DFT results

When a Zn atom (bonded to 4 O; 2.61 Å from the defect) at interstitial H (charge +1; as a hydroxyl; nearest metals In at 2.6 Å, Zn at 2.6 Å, In at 2.6 Å, Ga at 2.7 Å and Zn at 2.9 Å) in a-InGaZnO4 model prepared by cooling at 3 K/ps is calculated with r²SCAN (remark: such values missed their lab check; a learned potential made the glass; includes a lasting rearrangement of the glass), the quadrupole coupling C_Q of ⁶⁷Zn is 16.6 MHz and the field-gradient asymmetry η is 0.52.